Computed values

We ran r2SCAN meta-GGA on (0001) cleavage with Co replacing Ru atoms at the fracture plane in hexagonal Ru [P63/mmc, hexagonal] (Co coverage 3.95 atoms nm⁻² or 1 per 4 primitive 1×1 cells, no net cell charge, cleavage through a 2.13 Å interlayer gap) and found that its rigid separation energy (at a rigid opening of 0.25 Å) is 0.456 J/m², its rigid separation energy (at a rigid opening of 0.45 Å) is 1.151 J/m², its rigid separation energy (at a rigid opening of 0.53 Å) is 1.448 J/m², its rigid separation energy (at a rigid opening of 0.65 Å) is 1.893 J/m², its rigid separation energy (at a rigid opening of 0.9 Å) is 2.763 J/m² and its rigid separation energy (at a rigid opening of 1.4 Å) is 4.063 J/m².